Computed values

amorphous Si3N4 with 4.3 NH2 and 4.3 NH per nm², etch step (*N)SiF3 + HF(g) → *NH + SiF4(g) (HF breaking the last Si-N back bond; once the site has reacted with 2 HF), at the Si that starts bonded to F at 1.58, F at 1.58, F at 1.58 and N at 1.67 Å, whose 1.67 Å bond breaks, 1.16 nm² cell; rev-vdW-DF2//r²SCAN+rVV10 (remark: not checked against measurements; its edge-sharing tetrahedra may be unusually reactive; one patch of a glass that a learned potential made; one site of one small amorphous model; the surface is metastable, as it has a lower form); ΔE (separated reactants → separated products): -0.11 eV; E(adsorbed products) − E(separated reactants): -0.40 eV; energy required to desorb the volatile reaction product: 0.29 eV
reaction Hf(CH3O)(MeCp)2(NH3)* → Hf(CH3OH)(MeCp)2(NH2)* on Hf/N-terminated HfN(100); RPBE//rev-vdW-DF2 (remark: this method puts whole depositions too far uphill); ΔEr (each adsorbed species calculated separately): 0.43 eV
hydroxylated α-cristobalite SiO2(101) (single silanols, 4.9 OH/nm²), reaction O-AlMe2* + AcOH → O-AlMe(OAc)* + CH4 (co-reactant's ligand exchange; following O-H* + AlMe3 → O-AlMe2* + CH4; the grafted Al is bonded to one O and one OH of the surface), periodic cell with a 1.63 nm² cross section; r²SCAN+rVV10 (remark: not checked against measurements); ΔE_rxn (separated reactants → separated products): -2.05 eV; ΔE from infinitely separated reactants to infinitely separated products for the best of the sites tested: -2.11 eV; ΔE_rxn from separated reactants to products still adsorbed on the surface: -2.22 eV; energy change on desorption of the product molecule (adsorbed → gas): 0.16 eV
SiHCH3* dissociating to CH3* + SiH* on Mo/Si-terminated tetragonal MoSi2 (110); optB88-vdW//rev-vdW-DF2 (remark: not checked against measurements); ΔEr (each adsorbed species calculated separately): 0.58 eV
Si2H6(ads) → 2 SiH3(ads) on Rh(111) with 11.9 preadsorbed F atoms per nm², simulation cell of 1.01 nm² in the surface plane; optB88-vdW//rev-vdW-DF2 (remark: not checked against measurements; an adsorbed state may be short-lived; it may split as it lands); ΔEr (each adsorbed species calculated separately): -0.11 eV
*RuCl4 → *RuCl3 + *Cl on the Al/Ru-terminated RuAl(110) facet; RPBE//rev-vdW-DF2 (remark: this method puts whole depositions too far uphill); ΔEr (each adsorbed species calculated separately): 0.44 eV
H-terminated Si(100)-(2×1) (one H per dimer atom), etch step (*Si)2(*SiH)SiH + F2(g) → (*Si)2SiHF + *SiHF (F2 breaking the Si-Si dimer bond; biaxially strained by -2%), periodic slab with a lateral area of 1.14 nm²; rev-vdW-DF2//r²SCAN+rVV10 (remark: not checked against measurements; the molecule's second half may instead land elsewhere or escape); energy of the product state with respect to the non-interacting reactants: -7.41 eV
reaction Al(CH3CH(CH2)CH3)I2* → AlI2* + CH3CH(CH2)CH3* on Al/Cu-terminated η2-CuAl(001) (axes b < c < a); optB88-vdW//rev-vdW-DF2 (remark: this method puts whole depositions too far uphill); ΔEr (each adsorbed species calculated separately): 0.19 eV
bare Co(0001), reaction AlMe2* → AlMe* + Me* (further dissociation; following AlMe3 → AlMe2* + Me*; the grafted Al is bonded to three Co of the surface), 0.84 nm² cell; RPBE//r²SCAN+rVV10 (remark: not checked against measurements); energy of reaction: -0.21 eV; reaction energy into the product at the optimal site identified: -0.26 eV
fluorinated m-ZrO2(-111), F areal density 18.0 × 10¹⁴ cm⁻², ligand transfer F* + SOCl2 → Cl* + SOFCl, which hands Cl to a top Zr atom (originally bonded to 5 F and 3 O), lateral cell area of 1.33 nm²; RPBE//r²SCAN+rVV10 (remark: not checked against measurements; other bonds change too; the ligand ends on another atom; the starting site has a lower form; the surface is metastable, as it has a lower form); ΔE_rxn (separated reactants → separated products): 0.61 eV
otherwise clean Ge(001)-2×1, strained by −1.5% in its plane, reaction SiH2Cl* → SiHCl* + H* (decomposition of an adsorbed fragment; the group's H moves to a surface Ge atom that is three or more bonds from its site, and its Si atom bonds to a surface Ge atom that is two bonds from its site) at the two atoms of one dimer (Ge-SiH2Cl and Ge-Cl), 2.48 nm² cell; r²SCAN+rVV10 (remark: not checked against measurements; a state with two lone dangling bonds may have a lower, spin-polarized form; other bonds change too; the reference surface relaxed to a lower form; the surface rearranged as it relaxed); energy of reaction: 0.31 eV
decomposition of SiH3CH3* to SiH2CH3* + H* over silicon-terminated NbSi2(10-12) with preadsorbed bromine (6.5 atoms/nm²), simulation cell of 1.53 nm² in the surface plane; optB88-vdW//rev-vdW-DF2 (remark: not checked against measurements; the surface itself rearranges; an adsorbed state may be short-lived); ΔEr (each adsorbed species calculated separately): 0.09 eV
clean (110) surface of InAs, etch step (*As)(*AsH)(*F)InF2 → the surface without it + InF3(g) (InF3 leaving; once the site has reacted with 3 HF), lateral cell area of 1.57 nm²; rev-vdW-DF2//r²SCAN+rVV10 (remark: not checked against measurements); energy change of reaction through to fully separated products: 2.11 eV; energy of the desorbed gaseous product relative to its adsorbed state: 2.04 eV
bare MgO(100), ligand transfer O* + SOBr2 → O-SOBr* + Br*, which hands Br to a top Mg atom (originally bonded to 5 O), 1.41 nm² cell; HSE06-D3(BJ)//r²SCAN+rVV10 (remark: not checked against measurements; the ligand ends on another atom); reaction energy ΔEr from the isolated reactants to the product: -1.82 eV
reaction Al(CH3CH(CH2)CH3)2(Me-amd)* → Al(CH3CH(CH2)CH3)(Me-amd)* + CH3CH(CH2)CH3* on Al/Cu-terminated θ-CuAl2(101), Me-amd: N,N'-dimethylacetamidinate; rev-vdW-DF2 (remark: this method puts whole depositions too far uphill); ΔEr (each adsorbed species calculated separately): -0.27 eV
the reaction SiH3CH3* → SiH2CH3* + H* on Co/Si-terminated CoSi(100) precovered with 3.2 Me-amd per nm², 1.56 nm² cell, Me-amd: N,N'-dimethylacetamidinate; optB88-vdW//rev-vdW-DF2 (remark: not checked against measurements; it may split as it lands; the layer rearranges into a lower form than its reference; the layer has a lower arrangement that the search missed); ΔEr (each adsorbed species calculated separately): -0.18 eV